compound	symmetry	method	correction by AFQMC to the volume [%]
MoW₂MgN₆	R3m	AFQMC on the volume (against r²SCAN)	-0.2
Ge3SiO8	Cmmm	AFQMC on the volume (against r²SCAN)	0.1
antifluorite Mg₂Ge	-	AFQMC on the volume (against r²SCAN)	-0.2
Fr₂Te	Fm-3m	AFQMC on the volume (against r²SCAN+rVV10)	-0.2
Lu2BeO4	I4/mmm	AFQMC on the volume (against r²SCAN)	2.1